crystal  system  functional  average length of the stretching bonds [Å]  Cartesian force constant of the bonded pair projected onto the bond axis [eV/Å²]  fraction of the band's vibrational character from the assigned motion [%]
α-cristobalite SiO2(101) with 4.9 single silanols per nm²  band of the Si-O stretch of OH bonded to Si (mixed with the bend of OH bonded to Si; motion of the slab's own bonds; 7 modes per cell) at the reacting site before the step O-SiMe3* + BCl3 → O-BCl2* + SiMe3Cl (earlier: SiMe3(NMe2) binds at O-H and loses NMe2 as HNMe2), 1.6 nm² cell  r2SCAN+rVV10  1.631  26.2  58